crystal & case & functional & remark & result \\
\hline
a 4-atom Cu cluster on graphene & lowest form found, unreacted with the surface & rev-vdW-DF2 & the same calculation in r2SCAN+rVV10 missed its lab check & binding energy per atom relative to isolated adatoms (positive = bound) 1.38 eV; dissociation energy for loss of one atom as an isolated adatom 1.91 eV; excess energy per atom relative to the bulk metal 1.81 eV; cluster binding energy per atom with respect to atoms in vacuum (> 0 if bound) 1.78 eV; energy required to break up into separate 2- and 2-atom clusters on the surface 1.11 eV \\
Cu 2-atom cluster on dimerized Si(100)-(2×1) carrying a single Cl on every dimer atom & lowest-lying isomer found, unreacted with the support & rev-vdW-DF2 & the same calculation in r2SCAN+rVV10 missed its lab check; an atom lies within the surface; rests on an intact structure that is metastable against reacting with the surface & binding energy per atom relative to isolated adatoms (positive = bound) 0.40 eV; dissociation energy for loss of one atom as an isolated adatom 0.79 eV; excess energy per atom relative to the bulk metal 1.45 eV; cluster binding energy per atom with respect to atoms in vacuum (> 0 if bound) 2.15 eV \\
Bi3 cluster on Co(0001) & lowest-lying isomer found, unreacted with the support & RPBE & the same calculation in r2SCAN+rVV10 missed its lab check; a larger cell may hold a lower, longer shape & binding energy per atom relative to isolated adatoms (positive = bound) 0.12 eV; dissociation energy for loss of one atom as an isolated adatom 0.15 eV; cluster binding energy per atom with respect to atoms in vacuum (> 0 if bound) 3.09 eV \\
3-atom aluminum cluster supported on hydroxylated α-Al$_{2}$O$_{3}$(0001) bearing 15.3 bridging OH per square nanometre & lowest-lying isomer found, unreacted with the support & r2SCAN+rVV10 & this method missed its lab check; may include a change of the surface itself; rests on an intact structure that is metastable against reacting with the surface & binding energy per atom relative to isolated adatoms (positive = bound) 0.87 eV; dissociation energy for loss of one atom as an isolated adatom 2.02 eV; excess energy per atom relative to the bulk metal 1.55 eV; cluster binding energy per atom with respect to atoms in vacuum (> 0 if bound) 2.19 eV \\
a 3-atom Zn cluster on bare TiN(111), ending in Ti & lowest form found, unreacted with the surface & PBEsol & the same calculation in r2SCAN+rVV10 missed its lab check; the slab's magnetism may be an artefact & binding energy per atom relative to isolated adatoms (positive = bound) 0.12 eV; excess energy per atom relative to the bulk metal -0.41 eV; cluster binding energy per atom with respect to atoms in vacuum (> 0 if bound) 2.00 eV \\
a 3-atom Ru cluster on bare wurtzite ZnO(10-10) & lowest form found, unreacted with the surface & PBEsol & the same calculation in r2SCAN+rVV10 missed its lab check; rests on an intact structure that is metastable against reacting with the surface; the flat form isn't level & binding energy per atom relative to isolated adatoms (positive = bound) 1.99 eV; dissociation energy for loss of one atom as an isolated adatom 2.70 eV \\
a 5-atom Mg cluster on monolayer WSe2 & lowest form found, unreacted with the surface & PBEsol & the same calculation in r2SCAN+rVV10 missed its lab check & binding energy per atom relative to isolated adatoms (positive = bound) 0.45 eV; dissociation energy for loss of one atom as an isolated adatom 0.73 eV; excess energy per atom relative to the bulk metal 0.96 eV; cluster binding energy per atom with respect to atoms in vacuum (> 0 if bound) 0.75 eV; energy required to break up into separate 3- and 2-atom clusters on the surface 0.83 eV \\
Cu3 cluster on Ti(0001) & lowest-lying isomer found, unreacted with the support & r2SCAN+rVV10 & this method missed its lab check; the slab's magnetism may be an artefact & binding energy per atom relative to isolated adatoms (positive = bound) 0.28 eV; dissociation energy for loss of one atom as an isolated adatom 0.34 eV; excess energy per atom relative to the bulk metal 0.24 eV; cluster binding energy per atom with respect to atoms in vacuum (> 0 if bound) 3.90 eV \\
W4 on S-deficient monolayer MoS$_{2}$ (freestanding, one S vacancy per 16 top S sites) & lowest-lying isomer found, unreacted with the support & rev-vdW-DF2 & the same calculation in r2SCAN+rVV10 missed its lab check; each separated part has a vacancy of its own; rests on an intact structure that is metastable against reacting with the surface & binding energy per atom relative to isolated adatoms (positive = bound) 0.74 eV; dissociation energy for loss of one atom as an isolated adatom 1.46 eV; energy required to break up into separate 2- and 2-atom clusters on the surface 1.67 eV \\
Mo_6 on clean β-Si$_{3}$N$_{4}$(0001) & lowest-lying isomer found, unreacted with the support & PBEsol & the same calculation in r2SCAN+rVV10 missed its lab check; an atom lies within the surface; the program warned about an electronic state; a cluster reacted with the surface in this method; the surface is metastable, as it has a lower form; the flat form isn't level & binding energy per atom relative to isolated adatoms (positive = bound) -0.06 eV; dissociation energy for loss of one atom as an isolated adatom -0.17 eV; excess energy per atom relative to the bulk metal 1.16 eV; cluster binding energy per atom with respect to atoms in vacuum (> 0 if bound) 5.96 eV; energy required to break up into separate 4- and 2-atom clusters on the surface -2.09 eV; energy required to break up into separate 3- and 3-atom clusters on the surface -1.54 eV \\
W_5/W$_{2}$N(001), tetragonal β-Mo$_{2}$N prototype, unterminated & lowest-lying isomer found, unreacted with the support & RPBE & the same calculation in r2SCAN+rVV10 missed its lab check; rests on an intact structure that is metastable against reacting with the surface; the surface is metastable, as it has a lower form & binding energy per atom relative to isolated adatoms (positive = bound) 0.91 eV; dissociation energy for loss of one atom as an isolated adatom 1.60 eV; excess energy per atom relative to the bulk metal 1.58 eV; cluster binding energy per atom with respect to atoms in vacuum (> 0 if bound) 6.07 eV; energy required to break up into separate 3- and 2-atom clusters on the surface 2.46 eV \\
Au2 cluster on Pt(111) & lowest-lying isomer found, unreacted with the support & RPBE & the same calculation in r2SCAN+rVV10 missed its lab check & binding energy per atom relative to isolated adatoms (positive = bound) 0.03 eV; dissociation energy for loss of one atom as an isolated adatom 0.06 eV; excess energy per atom relative to the bulk metal 0.11 eV; cluster binding energy per atom with respect to atoms in vacuum (> 0 if bound) 2.34 eV \\